We ran LAK on r2SCAN geometries on an O atom (bonded to 2 In and 1 Ga; 3.82 Å from the defect) at an O vacancy holding one H (charge +1; as H on metal; the missing O was bonded to 1 In and 2 Ga; nearest metals Ga at 2.1 Å, In at 2.3 Å, Ga at 2.7 Å, Ga at 3.3 Å and In at 3.5 Å) in amorphous indium gallium oxide with an atomic In:Ga ratio of 3:1 (remark: such values missed their lab check; a learned potential made the glass) and found that its quadrupole coupling C_Q of ¹⁷O is 5.39 MHz. When an O atom (of a hydroxyl; neighbours In at 2.08 Å (which has 6 O), In at 2.16 Å (5 O); H at 0.981 Å; 0.98 Å from the defect) at interstitial H (charge -1; as a hydroxyl; nearest metals Ga at 2.4 Å, Ga at 2.4 Å, In at 2.6 Å, In at 2.7 Å and In at 2.9 Å) in a-InGaZnO4 obtained at a quenching rate of 3 K ps⁻¹ is calculated with r²SCAN (remark: such values missed their lab check; a learned potential made the glass; metals trap two of the electrons, and in HSE06 such forms are almost never as stable as charge +1; the sign means little, as η is near 1), the quadrupole coupling C_Q of ¹⁷O is 6.61 MHz and the field-gradient asymmetry η is 0.88.